Computed values

Q: What does r2SCAN meta-GGA give for PtAs₂ in Pa3̄?
A: The average atomic basin volume of platinum from Bader analysis is 19.3 Å^3 and the average atomic basin volume of arsenic from Bader analysis is 17.5 Å^3.

Task: estimate the r2SCAN meta-GGA result for CdTl₂CsF₅ in Immm.
Answer: average atomic basin volume of cesium from Bader analysis 35.3 Å^3, average atomic basin volume of thallium from Bader analysis 29.8 Å^3, average atomic basin volume of cadmium from Bader analysis 13.6 Å^3 and average atomic basin volume of fluorine from Bader analysis 15.3 Å^3

Q: What does r²SCAN+rVV10 give for C₁₂H₁₄IN₆O₂S in P1̄?
A: The average atomic basin volume of carbon from Bader analysis is 9.4 Å^3, the average atomic basin volume of hydrogen from Bader analysis is 4.5 Å^3, the average atomic basin volume of oxygen from Bader analysis is 17.9 Å^3, the average atomic basin volume of nitrogen from Bader analysis is 16.5 Å^3, the average atomic basin volume of sulfur from Bader analysis is 4.8 Å^3 and the average atomic basin volume of iodine from Bader analysis is 55.6 Å^3.

Task: estimate the r2SCAN meta-GGA result for Heusler AlZnCu₂.
Answer: average atomic basin volume of copper from Bader analysis 15.1 Å^3, average atomic basin volume of zinc from Bader analysis 12.3 Å^3 and average atomic basin volume of aluminum from Bader analysis 8.0 Å^3

Task: estimate the r²SCAN+U result for Fe5W(PO4)6 in P1.
Answer: average atomic basin volume of iron from Bader analysis 8.9 Å^3, average atomic basin volume of tungsten from Bader analysis 9.7 Å^3, average atomic basin volume of phosphorus from Bader analysis 2.8 Å^3 and average atomic basin volume of oxygen from Bader analysis 15.3 Å^3

Task: estimate the r2SCAN meta-GGA result for TbNaS₂ in R3̄m.
Answer: average atomic basin volume of sodium from Bader analysis 9.4 Å^3, average atomic basin volume of terbium from Bader analysis 16.0 Å^3 and average atomic basin volume of sulfur from Bader analysis 33.0 Å^3

Task: estimate the r2SCAN meta-GGA result for Ca2Mg12Au7 in P-6.
Answer: average atomic basin volume of calcium from Bader analysis 15.4 Å^3, average atomic basin volume of magnesium from Bader analysis 7.3 Å^3 and average atomic basin volume of gold from Bader analysis 46.0 Å^3

Task: estimate the r²SCAN+rVV10 result for Pd₄Ba₃Sb₄ in C2/m.
Answer: average atomic basin volume of barium from Bader analysis 27.0 Å^3, average atomic basin volume of palladium from Bader analysis 24.4 Å^3 and average atomic basin volume of antimony from Bader analysis 29.9 Å^3